According to PBE+D3(BJ), a freestanding sheet of indium telluride (In₂Te₃) (two monolayers stacked with a 180° twist, tellurium above tellurium) has a WF of 5.30 eV.
According to PET-OMat-S (machine-learned potential), intermetallic CoCu (P4/nmm, no. 129) (superlattice with a 2 + 2 repeat) has a bulk modulus of 162 GPa.
According to revTPSS, a sheet of MoSeTe (remark: doubtful: it includes the strain energy of another functional's geometry) has a formation energy per atom of -0.48 eV per atom.
At the PET-MAD-S 1.6 (machine-learned potential) level, HfMgZn4 (F-43m) (1 + 1 superlattice) shows a bulk modulus of 86 GPa.
According to rev-vdW-DF2, SnGe3Te2Se2 (Pm) has a mean Te–neighbor distance (3 nearest neighbors) of 2.849 Å.
At the DFT (r2SCAN) level, intermetallic TiWCo₄ (F-43m, no. 216) shows an electronic DOS in a window of about ±0.4 eV centered on the Fermi energy of 1.024 states/eV per atom, a spin polarisation in the vicinity of the Fermi level of -12.51 % and a maximum site-projected spin moment of 1.542 Bohr magnetons.
At the PET-OMat-S (machine-learned potential) level, manganese iron nickel germanide (MnFeNi₂Ge₂) (P-3m1, no. 164) (superlattice with a 1 + 1 repeat) shows a bulk modulus of 125 GPa.
According to DFT (r2SCAN), Zr₄C₂SeS (P-6m2, no. 187) (superlattice with a 1 + 1 repeat) has a theoretical density of 6.482 g/cm3, an average distance from each atom to its closest neighbor of 2.437 Å, a cell length a of 3.454 Å, a unit-cell parameter c of 12.39 Å, a mean S–neighbor distance (6 nearest neighbors) of 2.701 Å and a mean Se–neighbor distance (6 nearest neighbors) of 2.790 Å.
According to MACE-MPA-0 (machine-learned potential), GaSbAl₂N₂As₂ (P3m1, no. 156) (superlattice with a 2 + 2 repeat) has a mean atomic volume of 18.7 A^3/atom.
According to DFT (LDA), a sheet of GaSe (two layers, turned 180°, Se over Se) has an electron affinity χ of 4.34 eV.
At the DFT (LDA) level, a sheet of InTe (two layers, parallel, Te over Te) shows an electron affinity χ of 4.14 eV.
According to DFT (PBE), sodium silver selenide (NaAgSe) (P4/nmm, no. 129) has a formation energy per atom of -0.62 eV per atom.